Simulation summary

r²SCAN+rVV10 gives C35H24N2O14Rh2 (P-1) a C 2p PDOS per atom integrated over occupied states of 2.5, a VBM-referenced center of mass of the occupied C 2p partial DOS of -5.93 eV, an O 2p PDOS per atom integrated over occupied states of 4.5 and a VBM-referenced center of mass of the occupied O 2p partial DOS of -6.05 eV.
r2SCAN gives Rb3AuH4 (Pmmn) a mean atomic volume of 21 Å³/atom.
r2SCAN predicts that SmNiP (P6_3/mmc) has a Sm 5d PDOS per atom integrated over occupied states of 2.2, a Sm 5d-band center vs. E_F (occupied states) of -2.84 eV, a Ni 3d PDOS per atom integrated over occupied states of 8.9, a Ni 3d-band center vs. E_F (occupied states) of -1.97 eV, a P 3p PDOS per atom integrated over occupied states of 3.9 and a P 3p-band center vs. E_F (occupied states) of -3.76 eV.
r2SCAN predicts that LaPt4In6 (I-42m) (remark: metallic, and in good metals electrons carry most of the heat) has a K/μ of 1.98, a P-wave velocity V_P of 4.07 km/s, a shear sound velocity of 2.23 km/s, an average sound velocity of 2.49 km/s, a Debye temperature θ_D of 262 K and an amorphous limit of the lattice thermal conductivity of 0.60 W/m·K.
r2SCAN predicts that Mg3Ag5 (P4/mmm) has a Re(ε) at 633 nm of -17 and an imaginary permittivity ε″ at 633 nm of 5.7.
r2SCAN gives KLiSO4 (P6_3) a potassium electric field gradient (V_zz) of -1.50 ×10²¹ V/m², a η of the EFG at K of 0.00, a K quadrupolar coupling constant C_Q (absolute value) of 2.19 MHz, a frequency of the uppermost K NQR line of 1.09 MHz, a lithium electric field gradient (V_zz) of 0.053 ×10²¹ V/m² and a η of the EFG at Li of 0.00.
r2SCAN gives Mo3ReBe8 (P3m1) a mean Mo Bader volume of 16.9 Å^3, a mean Re Bader volume of 27.4 Å^3 and a mean Be Bader volume of 5.0 Å^3.
r2SCAN gives RbBaZnF6 (Imma) a rubidium electric field gradient (V_zz) of -6.82 ×10²¹ V/m², a η of the EFG at Rb of 0.30, a Rb quadrupolar coupling constant C_Q (absolute value) of 22.0 MHz, a frequency of the uppermost Rb NQR line of 11.2 MHz, a barium electric field gradient (V_zz) of -10.4 ×10²¹ V/m² and a η of the EFG at Ba of 0.01.
r²SCAN+rVV10 predicts that K4CeY3S8 (R-3m) has an electron band mass of 0.69 m_e.
r2SCAN predicts that Ti5MoCo4 (P4/mmm) has a mean atomic volume of 14 Å³/atom.
r²SCAN+rVV10 gives Sr3BiP (P21/c) a Bi 6s PDOS per atom integrated over occupied states of 1.8, a VBM-referenced center of mass of the occupied Bi 6s partial DOS of -9.75 eV, a Bi 6p PDOS per atom integrated over occupied states of 4.9, a VBM-referenced center of mass of the occupied Bi 6p partial DOS of -1.17 eV, a P 3p PDOS per atom integrated over occupied states of 4.9 and a VBM-referenced center of mass of the occupied P 3p partial DOS of -1.12 eV.
r2SCAN gives Mg2MnPt9 (P4/mmm) a slope of ln(magnetic moment) vs. ln(volume) of 0.41 and a B of 212 GPa.
r²SCAN+rVV10 gives As2P (C2/m) a mean As Bader volume of 26.4 Å^3 and a mean P Bader volume of 22.6 Å^3.
r2SCAN gives WCo5 (P-62m) a Re(ε) at 633 nm of 5.6 and an imaginary permittivity ε″ at 633 nm of 31.
r2SCAN predicts that MgIr2Zn3Si2 (P3m1) has a position of the reflectivity dip of 450 nm and a reflectance at the dip of 41 %.
r²SCAN+rVV10 gives InGe2SbTe5 (P3m1) an optical reflectivity R at 450 nm of 64 %, an optical reflectivity R at 550 nm of 58 %, an optical reflectivity R at 633 nm of 57 % and an optical reflectivity R at 650 nm of 57 %.
r²SCAN with spin–orbit coupling predicts that Sr4Rh2ZrO9 (P321) has a hole-band spin splitting of 1 meV and a SOC-induced conduction-band spin splitting of 3 meV.
r²SCAN+U shifted to the HSE06 gap gives Ag4NiTeO6 (P-1) a long-wavelength limit of the optical refractive index n_∞ of 2.26, an electronic contribution to the dielectric constant of 5.11, a refractive index at 589 nm of 2.40, a long-wavelength Δn of 0.028, a birefringence Δn at 589 nm of 0.053 and a threshold energy for direct absorption of 1 per micrometer of 2.34 eV.
HSE06 predicts that CaBiCrO5 (P2_1/c) has a max abs(m) in Cr atomic spheres of 0.78 μ_B.
r²SCAN+rVV10 predicts that Tb(NO3)3 (P2_1/c) (remark: 4f levels left out) has a dE_g/dP of -2.3 meV/GPa, a computed bandgap volume deformation potential α_V of 0.06 eV, a computed direct-gap volume deformation potential a_V of 0.06 eV and a B of 25.7 GPa.
r²SCAN+U predicts that rhodochrosite (MnCO3) has an electron band mass of 1.50 m_e.
r2SCAN gives Hf6CuBi2 (P-62m) a PDOS(E_F) of hafnium 5d orbitals per eV per atom of Hf of 0.82, a PDOS(E_F) of copper 3d orbitals per eV per atom of Cu of 0.27, a PDOS(E_F) of bismuth 6s orbitals per eV per atom of Bi of 0.011 and a PDOS(E_F) of bismuth 6p orbitals per eV per atom of Bi of 0.059.
r²SCAN+rVV10 predicts that La6YS8 (Fm-3m) has a La 5d PDOS per atom integrated over occupied states of 2.0, a La 4f PDOS per atom integrated over occupied states of 0.2, a La 4f-band center vs. E_F (occupied states) of -2.88 eV, an Y 4d PDOS per atom integrated over occupied states of 1.8, a S 3p PDOS per atom integrated over occupied states of 4.6 and a S 3p-band center vs. E_F (occupied states) of -4.45 eV.
r²SCAN+U+rVV10 gives FePdCl6 (C2/c) an electron band mass of 15.00 m_e.